| Crystal | System | Method | Remark | ⁶⁹Ga principal hyperfine coupling constant (smallest in magnitude) [MHz] | ⁶⁹Ga principal hyperfine coupling constant (second largest in magnitude) [MHz] | Principal value of A(⁶⁹Ga) with the greatest magnitude [MHz] |
|---|---|---|---|---|---|---|
| GaN | S atom occupying a N lattice site complexed with a Ga vacancy, charge +1, spin 3/2, about C3v symmetry, nucleus: Ga with 4 N at 1.93 to 1.94 Å, 1.94 Å from the atom with the most spin, mean of 3 alike | HSE06 | the ground state is unsure; the isotropic part lacks core polarization | -30.0 | -33.5 | -34.3 |
| monoclinic Ga2O3 | Al atom occupying a Ga lattice site complexed with a Be atom occupying a Ga lattice site, charge 0, spin 1/2, on the Ga site with 4 O at a mean 1.84 Å and the Ga site with 6 O at a mean 2.00 Å, about C1 symmetry, nucleus: Ga with 6 O at 1.94 to 2.09 Å, 4.2 Å from the atom with the most spin | HSE06 | the isotropic part lacks core polarization | -2.73 | -3.32 | -3.50 |